We ran DFT (PBEsol) on Nb_5 cluster on monolayer MoTe2 (lowest-energy structure found, unreacted with the surface) (remark: the same calculation in r2SCAN+rVV10 missed its lab check) and found that its energy per atom relative to the bulk metal is 2.52 eV.
When a 5-atom Co cluster on hydroxylated monoclinic HfO2(-111), with 2.3 terminal OH and 2.3 bridging OH per nm² (lowest form found, unreacted with the surface) is calculated with r2SCAN+rVV10 (remark: this method missed its lab check; the reference is hcp Co, though this method puts fcc lower), the energy per atom relative to the bulk metal is 1.82 eV.
When a 6-atom palladium cluster on oxygen-covered W(110) (1/2 monolayer, three-fold hollows, 2×1) (lowest-energy structure found, unreacted with the surface) is calculated with r2SCAN+rVV10 (remark: this method missed its lab check; a larger cell may hold a lower, longer shape; this method wrongly makes the bulk metal magnetic; the flat form isn't level), the energy per atom relative to the bulk metal is 0.43 eV.
When a 4-atom Mg cluster on clean beta-phase Si3N4(0001) (lowest-energy structure found, unreacted with the surface) is calculated with r2SCAN+rVV10 (remark: this method missed its lab check; the surface is metastable, as it has a lower form), the energy per atom relative to the bulk metal is -1.63 eV, the binding energy per atom against free atoms (positive if bound) is 3.45 eV and the energy to split into adsorbed clusters of 2 and 2 atoms is -0.23 eV.